Computed values

NH$_2$/NH-terminated β-Si$_3$N$_4$(10$\bar{1}$0) (4.5 NH$_2$ nm⁻², 4.5 NH nm⁻²), band of the antisymmetric C-H stretch of CH3 bonded to N (the 3rd highest in wavenumber of 3 such; one mode per cell) at the reacting site after the step N-H* + Hf(NMe2)4 → N-Hf(NMe2)3* + HNMe2, A$_{cell}$ = 1.3 nm²
functional: PBEsol
remark: not checked against measurements; the product may have lower forms
out-of-plane IR intensity per cell: 12 km/mol

OH-terminated amorphous InGaZnO$_4$ (6.9 OH nm⁻²), surface Ga atom (bonded to 3 O, and to N of the adsorbate; 1.4 Å below the adsorbate-free surface's top heavy atom) beside the adsorbed product of the step O-H* + O-Hf(NEtMe)3* → (O)2Hf(NEtMe)2* + HNEtMe (earlier: Hf(NEtMe)4 binds at O-H and loses NEtMe as HNEtMe), adsorbed at an areal density of 0.86/nm²
functional: r²SCAN+rVV10
remark: one small patch, and a learned potential made the glass; the surface is metastable, as it has a lower form; the product may have lower forms
shortest Ga–O bond length: 1.79 angstrom
longest Ga–O bond length: 1.98 angstrom
substrate–adsorbate bond distance d(Ga–N): 1.92 angstrom

hexagonal La2O3 [P-3m1], Zn on La's site, charge 0, spin 1/2, about Cs symmetry, nucleus: La with 7 O at 2.32 to 2.84 Å, 5.28 Å from the atom with the most spin, mean of 2 alike
functional: r²SCAN on HSE06 geometries
remark: a lower, rearranged state exists; the isotropic part lacks core polarization
isotropic hyperfine constant a$_{iso}$ of ¹³⁹La: 3.68 MHz
lanthanum-139 axial hyperfine parameter b (with A∥ = a + 2b): 1.65 MHz

bond-breaking step N$_2$O* → N$_2$* + O* on oxygen-precovered molybdenum (110), 10.7 O nm⁻², lateral cell area: 1.12 nm²
functional: harmonic transition-state theory on r²SCAN+rVV10//rev-vdW-DF2
remark: the same calculation in rev-vdW-DF2 missed its lab check on clean surfaces' barriers; the layer has a lower arrangement that the search missed; the layer rearranges into a higher form than its reference, and a lower one may exist
lg(k$_{rev}$/s⁻¹) at 300 °C, site-normalised, unit coverages: -16.9
log10(s$_r$) at 300 °C, with s$_r$ the reactive sticking coefficient without blocking by the layer: 0.0

diamond-cubic Ge [Fd-3m], Al on Ge's site next to In on Ge's site, net spin 1 μB at charge -1 and 0 μB at charge -2
functional: HSE06 + one-dimensional multiphonon theory
remark: the pair isn't bound at some charges; from an extrapolated curve; other routes probably dominate; such values missed their lab check badly, and real capture can be far faster
direct non-radiative multiphonon capture cross-section for holes at 300 K, defect initially in charge state -2: 5.6e-16 cm²
direct non-radiative multiphonon capture cross-section for holes at 150 K, defect initially in charge state -2: 3e-17 cm²
direct non-radiative multiphonon capture cross-section for holes at 450 K, defect initially in charge state -2: 2.6e-15 cm²
direct multiphonon hole capture coefficient at 300 K for the defect in charge state -2: 1.1e-08 cm³/s
E$_a$(σ$_p$) near 300 K, q = -2 before capture: 0.11 eV

a-GaZnO (Ga:Zn = 1:1), Ga atom (with a share of the trapped electrons; neighbours O at 1.86, 1.91 and 1.93 Å; nearest metal Zn at 2.43 Å; 1.45 Å from the defect) at an O vacancy (charge 0; the missing O was bonded to 1 Ga and 2 Zn; nearest metals Ga at 1.4 Å, Zn at 1.5 Å, Zn at 1.8 Å, Ga at 3.3 Å and Ga at 3.4 Å)
functional: LAK ΔSCF on r²SCAN geometries
remark: not checked against measurements; a learned potential made the glass
Ga 2p XPS binding energy shift vs. the mean over Ga atoms in the defect-free film: 0.00 eV

elementary step HCOOH* ⟶ COOH* + H* on a Ru(10$\bar{1}$5) surface precovered with 2,4-dimethylpentadienyl (C7H11) at 1.2 nm⁻², 1.69 nm² cell, dmpd: 2,4-dimethylpentadienyl
functional: r²SCAN+rVV10//rev-vdW-DF2
remark: not checked against measurements
ΔE$_{rxn}$ (species adsorbed separately): -0.62 eV

a-InZnO (In:Zn = 1:2), Zn atom (bonded to 5 O; to 6 O without the defect; 3.41 Å from the defect) at interstitial H (charge -1; as a hydroxyl; nearest metals Zn at 2.2 Å, Zn at 2.4 Å, Zn at 2.5 Å, Zn at 2.5 Å and Zn at 2.6 Å)
functional: r2SCAN
remark: not checked against measurements; a learned potential made the glass; it may ionize in a larger cell; metals trap two of the electrons, and in HSE06 such forms are almost never as stable as charge +1; includes a lasting rearrangement of the glass; without the cell's charged background, about 0.2 eV higher per unit of positive charge; with the core hole its sign may differ
Zn 1s XPS binding energy shift (initial-state approximation) referenced to the mean of all Zn sites in the defect-free film: 0.36 eV
Zn 1s binding energy shift in the initial-state approximation, relative to the same atom without the defect: 0.40 eV

alpha-quartz SiO2 [P3221], Ga on Si's site next to interstitial Li, charge +1, spin 1/2, about C1 symmetry, nucleus: O with 1 Si at 1.61 Å, 1 Ga at 1.81 Å and 1 Li at 1.94 Å, 3.02 Å from the atom with the most spin
functional: HSE06
remark: HSE06, which gave the structure, may spread the hole too far
¹⁷O Fermi contact term: -1.04 MHz
anisotropic ¹⁷O hyperfine coupling constant b (A∥ = a + 2b): -4.25 MHz
eQV_zz/h at the ¹⁷O nucleus: -5.15 MHz
EFG asymmetry parameter η: 0.50
net spin within the atom's Voronoi cell: 0.022 electrons
local p-channel spin population (PAW-sphere projection): 0.020 electrons

free-standing (011) slab of polar orthorhombic (Pca21) ZrO$_2$ with 10 cation layers, bulk polarization along c, pristine surfaces
functional: r²SCAN+rVV10
remark: not checked against measurements; it may have no barrier to the lower form; only metastable
average bond length in cation layer 7 from the positive polar surface: 2.129 angstrom
average bond length in cation layer 8 from the positive polar surface: 2.133 angstrom
average bond length in cation layer 9 from the positive polar surface: 2.132 angstrom
average bond length in cation layer 10 from the positive polar surface: 2.091 angstrom

a-InGaO (In:Ga = 2:1), Ga atom (bonded to 4 O; to 5 O without the defect; 2.89 Å from the defect) at interstitial H (charge -1; as a hydroxyl; nearest metals In at 2.8 Å, In at 2.9 Å, Ga at 2.9 Å, In at 3.0 Å and In at 3.1 Å)
functional: LAK on r²SCAN geometries
remark: such values missed their lab check; a learned potential made the glass; metals trap two of the electrons, and in HSE06 such forms are almost never as stable as charge +1; includes a lasting rearrangement of the glass; the sign means little, as η is near 1
⁷¹Ga quadrupole coupling constant (C_Q): -11.0 MHz

aqueous SiF$_3$-CH$_2$Si(OH)$_3$ + HF$_2$⁻ reaction (Si-C bond broken, SiC or SiCO cluster model), 3 additional explicit water molecules, 1 M etchant, associative mechanism
functional: ωB97M-V/SMD//B3LYP-D4
remark: this method missed its lab check
gas-phase electronic contribution to ΔG‡ at 25 °C: 198.8 kJ/mol
continuum solvation term of the activation Gibbs energy ΔG‡ at 25 °C: -95.7 kJ/mol
zero-point correction to the Gibbs free energy barrier at 25 °C: -4.6 kJ/mol
thermal enthalpy contribution to ΔG‡ at 25 °C: -3.3 kJ/mol
−TΔS‡ at 25 °C: 9.1 kJ/mol

(001) facet of monoclinic-phase HfO$_2$, fluorinated to 7.6 bridging F per nm², F atom (bonded to 2 Hf of the surface) of reacted NF3 (split into NO (with O from the slab, with no bond to the surface) and 3 × F (on Hf)), adsorbed at an areal density of 0.95/nm²
functional: r²SCAN on r²SCAN+rVV10 geometries
remark: one of several forms of this termination; the surface is metastable, as it has a lower form; other products may be lower
Bader effective charge of fluorine in the ground state: -0.72 e
Bader atomic charge q(F) in the core-hole final state, hole charge counted: 0.01 e
adsorbate Bader electron gain in the core-hole state (overstates charge transfer): 0.25

bare Ta(110), N atom (in N2; bonded to N, and to 3 Ta of the surface; one of 2 alike) of reacted N2O (split into N2 (on Ta) and O (on Ta)), coverage 0.81 per nm²
functional: RPBE ΔSCF on r²SCAN+rVV10 geometries
remark: not checked against measurements; other products may be lower
N 1s XPS BE shift (ref. N bonded to N in N$_2$O gas, adsorbate-free surface WF added): -5.50 eV

polar orthorhombic (Pca21) ZrO2 with Eu on 12.5% of the cation sites and compensating vacancies on 3.12% of the O sites, stress-free, one quasi-random Zr28Eu4O62 cell, single domain, axis 1 the long one and 3 along the polarization as counted from fluorite
functional: HSE06
remark: not checked against measurements; a more distorted form of the stress-free polar phase is lower
piezoelectric tensor component e$_{31}$: -0.72 C m⁻²
piezoelectric tensor component e$_{32}$: -1.02 C m⁻²
piezoelectric tensor component e$_{15}$: -0.05 C m⁻²
piezoelectric tensor component e$_{24}$: 0.73 C m⁻²

alpha-Al2O3 [R-3c], Ca on Al's site next to interstitial H, charge +2, spin 1, about C1 symmetry, nucleus: O with 4 Al at 1.87 to 2.19 Å and 1 O at 2.15 Å, with the most spin
functional: r²SCAN on HSE06 geometries
eQV_zz/h at the ¹⁷O nucleus: -8.03 MHz
net spin within the atom's Voronoi cell: 0.479 electrons

atomic Si adsorbed on Si-terminated Mo3Si(110) precovered with 5.9 O per nm², 1.35 nm² cell
functional: rev-vdW-DF2
Bader net charge Q$_{ads}$: -0.08 e
ΔΦ$_{ads}$: 0.02 eV
largest harmonic frequency of the adsorbed species: 318 cm^-1

amorphous In-Ga-Zn oxide (In:Ga:Zn = 1:3:2), Ga atom (bonded to 5 O; to 4 O without the defect; 2.38 Å from the defect) at interstitial H (charge -1; as a hydroxyl; nearest metals Ga at 2.4 Å, Ga at 2.7 Å, Ga at 2.7 Å, In at 2.7 Å and In at 2.8 Å)
functional: HSE06 on r²SCAN geometries
remark: such values missed their lab check; a learned potential made the glass; metals trap two of the electrons, and in HSE06 such forms are almost never as stable as charge +1
⁷¹Ga quadrupole coupling constant (C_Q): -12.5 MHz

rock-salt zirconium mononitride [Fm$\bar{3}$m], Be$_{Zr}$
functional: PBEsol
remark: not checked against measurements
relaxation volume: -3.9 Å³
slope of the defect formation energy versus biaxial strain in the (001) plane (tensile positive): 106 meV/%
dE_f/dε (uniaxial stress ∥ [100], tensile ε > 0): 45 meV/%

titanium disilicide (TiSi$_2$) [Cmcm], Li$_{Ti}$
functional: r2SCAN
remark: not checked against measurements
defect formation energy of dissolved Li, chemical potentials fixed by bulk Li and bulk Ti: 2.27 eV

a-In–Ga–Zn–O with cation ratio In:Ga:Zn = 5:1:6, In atom (bonded to 6 O; to 5 O without the defect; 2.88 Å from the defect) at interstitial H (charge -1; as a hydroxyl; nearest metals Zn at 2.2 Å, Zn at 2.4 Å, In at 2.5 Å, Zn at 2.7 Å and In at 2.7 Å)
functional: r2SCAN
remark: not checked against measurements; a learned potential made the glass; it may ionize in a larger cell; metals trap two of the electrons, and in HSE06 such forms are almost never as stable as charge +1; without the cell's charged background, about 0.2 eV higher per unit of positive charge; with the core hole its sign may differ
In 1s XPS binding energy shift (initial-state approximation) referenced to the mean of all In sites in the defect-free film: -0.04 eV
In 1s binding energy shift in the initial-state approximation, relative to the same atom without the defect: 0.12 eV

zinc-blende carborundum, N$_{i}$, 3C polytype, charge 0, C2v symmetry, local vibrational mode: the 3rd highest of 4
functional: PBEsol at r²SCAN's lattice
harmonic vibrational wavenumber: 1010 cm^-1

zirconium boride (ZrB$_2$) [P6/mmm], K$_{Zr}$, element-rich limits at μ$_i$ = μ$_i$(pure element) or where a vacancy formation energy reaches zero, other compounds neglected
functional: r2SCAN
remark: not checked against measurements; may not be converged with the cell's size
K impurity formation energy in the Zr-rich limit, referenced to bulk K: 7.23 eV
K impurity formation energy in the B-rich limit, referenced to bulk K: 4.03 eV

diamond cubic elemental silicon, S$_{Si}$–Au$_{Si}$ center, net magnetization 1 μB (q = 0), 0 μB (q = -1)
functional: DD-r²SCAN
remark: such values missed their lab check
PL FWHM (0 K, hole capture, initial charge -1): 0.11 eV

ordered Hf$_{0.5}$Zr$_{0.5}$O$_2$ [Pc], H$_{i}$–Si$_{Hf}$ center, polar orthorhombic phase, Hf and Zr in alternate (001) planes, charge 0, spin 1/2, about C1 symmetry, nucleus: O with 1 Si at 1.66 Å and 2 Zr at 2.10 to 2.28 Å, 1.66 Å from the atom with the most spin
functional: HSE06
remark: this charge is never the stable one
local p-channel spin population (PAW-sphere projection): 0.040 electrons

amorphous SiO2 between Ru(0001) electrodes with 1.1 more O per nm², added Al atom (bonded to 1 O at 1.88 Å and 8 Ru at 2.68 to 2.86 Å; in the electrode's outer plane) at Al on Ru's site (in the electrode's outer plane) in a stack
functional: r2SCAN
remark: one small model of the interface
Bader atomic charge Q$_B$(Al) in the electronic ground state: 1.88 e

c-indium sesquioxide, Os$_{In}$, charge +2, spin 3/2, on the In site with 6 O at a mean 2.18 Å, about S6 symmetry, nucleus: In with 6 O at 2.11 to 2.24 Å, 3.86 Å from the atom with the most spin, mean of 6 alike
functional: r²SCAN on HSE06 geometries
remark: the isotropic part lacks core polarization
A$_{iso}$(¹¹⁵In): 10.9 MHz
axial hyperfine parameter b for indium-115 (with A∥ = a + 2b): 0.81 MHz

NaCl-type AlN with 37.5% Mg and 12.5% W substitution on the cation sublattice, 0 GPa, Al$_{24}$Mg$_{18}$W$_6$N$_{48}$ quasirandom supercell, single configuration
functional: LDA
remark: not checked against measurements
cell length a: 4.162 angstrom

unmodified gold (111), ordered monolayer of the amine C18H39N (R-NH2 → RNH2*, R = octadecyl), grafting density 5.49 molecules/nm², 2 per simulation cell
functional: r²SCAN+rVV10 on rev-vdW-DF2 geometries
remark: this kind of calculation missed its lab check; such changes were mostly too negative; without the herringbone reconstruction; not every molecule is bonded to the surface
work function change upon coating: -2.14 eV

a-In–Ga–Zn–O with cation ratio In:Ga:Zn = 4:1:1, O atom (neighbours Ga at 1.88 Å (which has 4 O), Zn at 1.98 Å (4 O), In at 2.12 Å (6 O)), defect-free quenched configuration #7, spectral broadening 1 eV, measured ZnO peak used as the energy calibration standard
functional: LAK with a full core hole on r²SCAN geometries
remark: such values missed their lab check; a learned potential made the glass
oxygen K-edge photoabsorption onset (defined by σ reaching 0.25 Mb): 531.95 eV
centroid energy of the O K-edge absorption spectrum between 528 and 548 eV: 538.39 eV
E$_{peak}$ (O K-edge XAS, peak 1 of 3): 533.6 eV
photon energy of O K-edge absorption peak 2 of 3: 536.4 eV
O K-edge photoabsorption peak location (no. 3 of 3): 546.8 eV

gaseous Te(SiH3)2, name: bis(silyl)tellurium
functional: G0W0@ωB97X-D3(BJ)//ωB97X-D3(BJ)
remark: not checked against measurements
electron binding energy of occupied level 8, numbered downward from the highest with degenerate levels taken together: 20.1 eV

oxidative addition of SiH$_2$Cl$_2$ at the Rh centre of Rh(Me-amd)(CO)$_2$ in the gas phase to yield Rh(Me-amd)(SiH$_2$Cl)Cl(CO)$_2$, Me-amd: N,N'-dimethylacetamidinate
functional: transition-state theory with Eckart tunneling on PW6B95-D3(BJ)//ωB97X-D3(BJ)
remark: the same calculation in ωB97M-V missed its lab check on rates; a lower saddle may exist; may be far slower at low pressure
base-10 logarithm of the limiting high-pressure rate constant k$_∞$ in cm³ molecule⁻¹ s⁻¹ at 100 °C: -26.7
base-10 logarithm of the limiting high-pressure rate constant k$_∞$ in cm³ molecule⁻¹ s⁻¹ at 200 °C: -24.3
base-10 logarithm of the limiting high-pressure rate constant k$_∞$ in cm³ molecule⁻¹ s⁻¹ at 300 °C: -22.8
base-10 logarithm of the limiting high-pressure rate constant k$_∞$ in cm³ molecule⁻¹ s⁻¹ at 400 °C: -21.7